Simulation summary

Crystal, Functional, Remark, Migration barrier of the P_Rh–V_Rh complex in the [-111] direction [eV], Migration barrier of the P_Rh–V_Rh complex in the [1-45] direction [eV], "P interstitial/interstitialcy migration energy, [-111] direction [eV]", "P interstitial/interstitialcy migration energy, [1-45] direction [eV]"
grain boundary diffusion of P along the Σ7 (321)[-111] symmetric tilt boundary in fcc Rh, DFT-r2SCAN, this method missed its lab check, 1.02, 1.55, 1.74, 2.02